* amorphous In-Ga-O with In:Ga = 2:1, In atom (bonded to 5 O; 3.82 Å from the defect) at interstitial H (charge -1; as H on metal; nearest metals In at 2.0 Å, In at 2.0 Å, Ga at 3.0 Å, Ga at 3.2 Å and In at 3.5 Å): r²SCAN (remark: not checked against measurements; a learned potential made the glass; usually not the lowest form at this charge; includes a lasting rearrangement of the glass; without the cell's charged background, about 0.2 eV higher per unit of positive charge; with the core hole its sign may differ) In 1s BE shift (initial state only) vs. mean In BE of the defect-free film -0.02 eV, initial-state In 1s core-level binding energy shift relative to the same atom in the defect-free structure 0.07 eV
* amorphous Ga-Zn oxide (Ga:Zn = 1:1), O atom (bonded to 1 Ga and 2 Zn; 3.12 Å from the defect) at an O vacancy (charge +2; the missing O was bonded to 2 Ga and 1 Zn; nearest metals Ga at 1.8 Å, Zn at 2.5 Å, Ga at 2.6 Å, Ga at 2.7 Å and Ga at 3.4 Å): r²SCAN (remark: not checked against measurements; a learned potential made the glass; includes a lasting rearrangement of the glass; without the cell's charged background, about 0.2 eV higher per unit of positive charge; with the core hole its sign may differ) O 1s BE shift (initial state only) vs. mean O BE of the defect-free film -0.24 eV, initial-state O 1s core-level binding energy shift relative to the same atom in the defect-free structure -0.11 eV
* zirconium-doped Zn₂SnO₄ (P₄₁₂₂) with Zr substituting on 3.12% of Zn sites (7.7×10²⁰ cm⁻³), periodic array of neutral dopants, site beside 6 O, at the undoped r2SCAN lattice, site symmetry 2, no spin-orbit coupling: r²SCAN (remark: not checked against measurements; another form is close in energy, and other methods may prefer it) free-electron density normalized to the dopant density (n/N_dop) 2
* monoclinic Ga₂O₃, gold-on-gallium substitution, on the Ga site with 6 O neighbours at a mean 2.00 Å, net spin 0 μB at charge +2 and 1 μB at charge +1: r²SCAN (remark: the host also self-traps holes; such energies were too low in their lab check) vertical photoionization energy for hole emission from charge state +2 1.81 eV
* H interstitial close to the Si(001)/HfSiO₄ interface, 0.2 Å into the amorphous HfSiO4 from interface 2, the lower (001) face of Si against HfSiO4, bonded to 1 O at charge +1, bonded to 1 Si at charge -1: r²SCAN (remark: one site in one model; its depth differs with its charge; the same calculation in HSE06 missed its lab check) effective U for charge state 0 0.24 eV
* Ga on Zr's site in amorphous ZrB2, mean over sites: r²SCAN (remark: not checked against measurements; a learned potential made the glass; some hops differ from the host atom's; sites were chosen for an easy hop of the host's atom) binding energy with an adjacent zirconium vacancy, positive when binding is favorable 0.20 eV
* HfZrO4 (space group P21), Ag on Hf's site, an ordered alloy, with the pure elements as reservoirs: r2SCAN with HSE06 band edges (remark: not checked against measurements) defect formation energy with E_F halfway between the VBM and CBM 10.66 eV, q minimizing the formation energy E_f(q) at E_F = E_g/2 above the VBM -2 e
* V_O with added H near the a-HfO₂/a-Al₂O₃ interface, 0.9 Å into the amorphous Al2O3 from interface 1: TASK (remark: one site in one model; includes a wider rearrangement of the stack; the same calculation in HSE06 missed its lab check) trap energy E_T − E_V for the +1/-1 transition, with respect to the a-HfO₂ valence band 4.34 eV